Simulation summary

formula	symmetry	case	functional	remark	result
Al3InP4	P-43m, #215	Li interstitial, chemically ordered alloy	DD-RSH-CAM + a hydrogenic model with r2SCAN's band mass	a lower state may be missing; this method missed its lab check	transition level ε(+1/0) measured from the VBM 2.47 eV; transition level ε(+1/0) measured down from the CBM 0.08 eV
transition state of the gas-phase protolysis TiCpCl3 + N2H4 → Ti(NH2NH)CpCl2 + HCl	-	singlet channel, step 1 out of 2	ωB97X-D3(BJ)	-	H–Cl distance (bond formed in the reaction) 1.99 Å; Mayer bond index of the H-Cl bond that the reaction creates 0.26
cubic BP	-	Sn on the P site	hybrid DFT (HSE06)	unreliable, as a larger cell changes the relaxation energy greatly; not checked against measurements	lattice relaxation energy for electron capture by the 0 charge state 0.18 eV
adsorbate-free wurtzite-type ZnO(10-10)	-	N atom (in C9H17N2Zr; bonded to 2 C and Zr, and to Zn of the surface; one of 2 alike) of the adsorbed product of the step ZrCp(NMe2)3 → Zr(C5H5)(NMe2)2* + NMe2*, at a coverage of 0.75/nm²	PBEsol ΔSCF on r2SCAN+rVV10 geometries	not checked against measurements; the product may have lower forms	N 1s BE shift relative to the average over 3 N atoms with 2 C and one Zr neighbor in free ZrCp(NMe2)3 molecules 0.78 eV
non-crystalline Ga-Zn oxide of metal composition Ga:Zn = 5:1	-	Ga atom (bonded to 5 O; to 4 O without the defect; 3.44 Å from the defect) at interstitial H (charge +1; as a hydroxyl; nearest metals Ga at 2.4 Å, Ga at 2.4 Å, Ga at 2.6 Å, Zn at 2.7 Å and Zn at 3.1 Å)	HSE06 on r2SCAN geometries	such values missed their lab check; a learned potential made the glass	⁷¹Ga quadrupolar coupling constant C_Q -5.7 MHz
(101) surface of α-cristobalite SiO2 with 4.9 Q³ silanols/nm²	-	band of the O-H stretch of weakly hydrogen-bonded OH bonded to Si (the higher in wavenumber of 2 such; 2 modes per cell) at the reacting site before the step Ge-O-H* + HfCl4 → Ge-O-HfCl3* + HCl (earlier: GeCl4 binds at O-H and loses Cl as HCl, then H2O replaces the grafted group's Cl with OH, releasing HCl (three times)), 1.6 nm² supercell	r2SCAN+rVV10	-	average length of the stretching bonds 0.965 Å; Cartesian IFC between the bonded atoms in the bond direction 48.8 eV/Å²; HB length (H...O) 2.58 Å
diamond (C)	-	Be at a substitutional site next to Be at a substitutional site, energetically preferred configuration in each charge state	hybrid DFT (HSE06)	-	P_min (q = -2, EF at VBM), lowest principal value of the elastic dipole tensor Pij (P > 0 for expansion) 5.4 eV; middle eigenvalue of the elastic dipole tensor, charge state -2, EF at the valence band maximum (positive for lattice expansion) 30.6 eV; maximum principal elastic dipole, charge -2, EF − E_VBM = 0 (positive for expansion) 30.6 eV
rearranged form of bare monoclinic ZrO2(001)	-	recoil ejection of O from the surface, kick along the outward normal to the O atom, which has 3 O-Zr bonds to the surface and lies 1.62 Å below the highest atom, 1.07 nm² cell at 0 K	RPBE on r2SCAN geometries	not checked against measurements	rigid dissociation energy for loss of neutral O (no atoms relaxed) 8.89 eV
amorphous InGaZnO_x (In/Ga/Zn molar ratio 1/4/1)	-	48 Ga atoms, quenched, defect-free, sample ID 6	r2SCAN with semicore states	such values missed their lab check; a learned potential made the glass	absolute gallium-71 quadrupolar coupling C_Q averaged over all gallium atoms 17.5 MHz; mean absolute value of C_Q (eQV_zz/h) for ⁷¹Ga in the 36 GaO4 units 17.8 MHz; mean absolute value of C_Q (eQV_zz/h) for ⁷¹Ga in the 11 GaO5 units 16.2 MHz
diamond-cubic Ge	Fd-3m, #227	Sb at a substitutional site next to N at a substitutional site, at the measured lattice, charge 0, atom: N with 3 Ge at 1.94 to 1.95 Å, part of the defect	DFT (r2SCAN)	-	QTAIM atomic charge of N in the ground state -1.39 e
CHNH(ads) → CH(ads) + NH(ads) on ScSi(010) (Sc/Si termination, cell axes c < a < b)	-	-	rev-vdW-DF2	-	C–N distance in the transition state, breaking bond 2.15 Å; ν‡ (magnitude of the imaginary frequency, fixed slab) 495 cm⁻¹; q_ads(TS), net Bader charge -2.28 e; ZPVE correction to the forward barrier height -0.10 eV
thermal ALD of TiSi2 on Si-terminated C49-TiSi2(021) (axes a < c < b) from TiF4, then SiH3N(CH3)2	-	doses: 10 Pa for 2 s then 100 Pa for 10 s, with 5 s purges	a mean-field microkinetic model on r2SCAN+rVV10//rev-vdW-DF2 (worse than guessing on published processes)	this model missed its lab check; some by-products' volatility is assumed; self-limited growth, with solid C favoured; not yet steady; the outcome rests on a by-product's vapour pressure, which is very unsure	net GPC (Si, 400 °C) 0.49 atoms/nm²; net GPC (Ti, 400 °C) 0.25 atoms/nm²
Ga7AlAs8	F-43m	W on Ga's site, an ordered alloy, on the 4a site with 4 As neighbours at a mean 2.46 Å	DD-RSH-CAM	-	emission FWHM at 300 K for hole capture in charge state 0 0.23 eV
hydroxylated (001) surface of monoclinic HfO2 with 7.6 bridging OH groups per nm²	-	C atom (bonded to H and 2 C; one of 5 alike) of intact adsorbed aniline, at a coverage of 0.95/nm²	r2SCAN+rVV10	-	d_C-H 1.08 Å; C-C bond distance 1.39 Å; height along the surface normal, measured from the adsorbate-free slab's topmost heavy atom 2.7 Å
V_O near the interface of amorphous Al2O3 deposited on monolayer MoS2	-	3.7 Å deep in the a-Al2O3 layer measured from interface 1, bonded to 3 Al	HSE06+D3(BJ)	one site in one model; includes a wider rearrangement of the stack; the defect moves or rebonds away from this site; not converged with the cell's size; a lower structure may be missing; this method missed its lab check	defect effective U parameter centered on charge state +1 -1.32 eV
OsAl	Pm-3m	Mn migration by the vacancy mechanism, on Os's site, paired with a vacancy of Os	PBEsol on r2SCAN geometries	not checked against measurements	impurity–vacancy binding energy (positive if attractive) 0.06 eV
wurtzite GaN	-	Rh on the Ga site, charge -1, spin 3/2, about C3v symmetry, nucleus: Ga with 4 N at 1.93 to 1.95 Å, 6.38 Å from the atom with the most spin, mean of 6 alike	PBEsol on HSE06 geometries	the sign means little, as η is near 1	⁶⁹Ga quadrupolar coupling constant CQ -3.65 MHz
adsorbate-free (111) surface of CoSi2 with Si/Co/Si as its top three atomic layers	-	Sn atom (in Cl2Sn; bonded to 2 Cl, and to Co of the surface) of reacted SnCl4 (split into Cl2Sn (on Co and Si) and 2 × Cl (on Co and Si)), at a coverage of 0.91/nm²	PBEsol ΔSCF on r2SCAN+rVV10 geometries	its lab check passed, but had no case like this; its calibration, in a metal, may not carry over; other products may be lower	Sn 3d5/2 binding energy (referenced to the Fermi level, calibrated to one measured line) 485.78 eV
monolayer of MoS2, then modified (S replaced by 2 O: 2.9 per nm²)	-	recoil ejection of SO from the surface, center-of-mass impulse on SO along the outward normal, with its S atom 0.87 Å below the highest atom and 2 S-O bonds to the substrate, cell area 1.40 nm², T = 0 K	RPBE on r2SCAN geometries	not checked against measurements	neutral SO removal energy at frozen geometry 2.49 eV
Mo	Im-3m, #229	ordered alloy with Be substituting for 1 of 16 Mo atoms, Mo15Be cell in Pm-3m, no net charge	DFT (PBEsol)	-	lattice constant a_avg expressed for the parent unit cell 3.109 Å
Hf0.5Zr0.5O2 in the tetragonal P42/nmc structure with Ba replacing 3.12% of the cations, charge-balanced by vacancies on 1.56% of the O sites	-	epitaxially strained to the (111) plane of the polar phase at +1% biaxial strain, in its own lowest-energy orientation, single Zr16Hf15BaO63 SQS	DFT (r2SCAN)	the same calculation in r2SCAN+rVV10 missed its lab check; the tetragonal cell is distorted, and is tetragonal only on average	relative energy (polar Pca2_1 film = 0) 51.4 meV per formula unit
diamond cubic Si	Fd-3m, #227	Bi at a substitutional site next to Au at a substitutional site, charge state +1, total spin 3/2, approximate point group C3v	hybrid DFT (HSE06)	the ground state is unsure	integrated spin density summed over all Au sites 0.47 electrons; integrated spin density summed over all Bi sites 0.22 electrons; integrated spin density summed over all Si sites 2.31 electrons
β-Ga2O3	C2/m	Ca on Ga's site, on the Ga site with 6 O neighbours at a mean 2.00 Å, net spin 2 μB at charge +1 and 1 μB at charge 0, in a metastable form at charge 0	DD-r2SCAN	such values missed their lab check	vertical PL energy, conduction band electron captured by the defect at q = +1 2.88 eV; vertical excitation energy from the defect level to the CBM, initial charge state 0 5.51 eV
the reaction Al(acac)I2* → Al(acac)I* + I* on Al/Cu-terminated η2-CuAl(001) (axes b < c < a)	-	acac: acetylacetonate	r2SCAN+rVV10//rev-vdW-DF2	the same calculation in rev-vdW-DF2 missed its lab check	transition-state energy relative to the adsorbed reactant 0.10 eV; transition-state energy referenced to the vapour-phase reactant -2.42 eV
amorphous HfO2/monolayer WSe2 stack	-	O atom (bonded to 3 Hf at 2.00 to 2.20 Å; 1.1 Å from the defect's centre; 3.4 Å into the amorphous HfO2 from the interface) at an O vacancy (charge +2; 4.2 Å into the amorphous HfO2 from the interface) in a stack	HSE06 on HSE06+D3(BJ) geometries	one small model of the interface; atoms move off their sites	q_O (IAO, ground state) -0.77 e
a free-standing (0001) film of 6 cation layers cut from hexagonal (P-3m1) La2O3	-	indexed on a 3.9 × 3.9 × 6.1 Å cell, 2×2 cell, bare, doped with 1 Sc for La per 53 Å² cell, dopants in the second cation layer	LDA on r2SCAN+rVV10 geometries	the same calculation in r2SCAN+rVV10 missed its lab check	segregation energy from the film center, negative if favorable -0.249 eV per Sc
CuAu-I ordered InGaAs2	P-4m2	As on Ga's site, net spin 1 μB at charge +1 and 0 μB at charge 0	DD-r2SCAN	such values missed their lab check	emission FWHM at 0 K for hole capture in charge state 0 0.11 eV
a Ga dangling bond (backed by three N) near the interface of SiO2 on the polar faces of GaN	-	0.7 Å into the GaN from interface 1, the Ga face, (0001), of GaN against SiO2, total charge 0, reaction: among the atoms of Ga-H + H′2, a step that breaks Ga-O, Ga-H and H-H and forms Ga-H and H-H	RPBE	one path at one site in one model; the products have a lower arrangement; not checked against measurements	ΔE = E_final − E_initial 0.69 eV
4H-CSi	P63mc, #186	Si vacancy next to Mg on the Si site, hk configuration on Si sites, total magnetic moment 2 μ_B for q = -2 and 3 μ_B for q = -3	HISS	the same atoms are lower as another defect; the spin is unsure; may be a broken-symmetry spin state; the pair isn't bound at some charges	mass-weighted displacement ΔQ between charge states -2 and -3 0.74 amu^½ Å; max. atomic displacement, -2/-3 0.08 Å
gaseous BBr3(SMe2)	-	name: tribromo(dimethyl sulfide)boron	G0W0@ωB97X-D3(BJ)//ωB97X-D3(BJ)	not checked against measurements	BE of occupied level 13 (levels counted from the highest, degeneracies grouped) 21.4 eV; BE of occupied level 14 (levels counted from the highest, degeneracies grouped) 23.3 eV; BE of occupied level 15 (levels counted from the highest, degeneracies grouped) 23.4 eV; BE of occupied level 16 (levels counted from the highest, degeneracies grouped) 23.9 eV; BE of occupied level 17 (levels counted from the highest, degeneracies grouped) 24.4 eV; BE of occupied level 18 (levels counted from the highest, degeneracies grouped) 26.9 eV
the reaction HCOOH* → HCO* + OH* on Ru(10-15) precovered with 1.2 chd per nm²	-	1.69 nm² cell, chd: 1,3-cyclohexadiene	rev-vdW-DF2	this method missed its lab check on clean surfaces' barriers; any barrier to entering the layer is left out	transition-state energy referenced to the vapour-phase reactant -0.69 eV
reaction Rh(CH2CHCHCH2)(Cp)* + O* → Rh(cyclo[CCHCHCHCH])(CH2CHCHCH2)* + OH* on Rh(100)	-	-	r2SCAN+rVV10//rev-vdW-DF2	the same calculation in rev-vdW-DF2 missed its lab check; an adsorbate's ring lies on the surface, and has nearly left its metal; a lower path, on which other bonds change too, may exist	transition-state energy relative to the separately adsorbed reactants 1.76 eV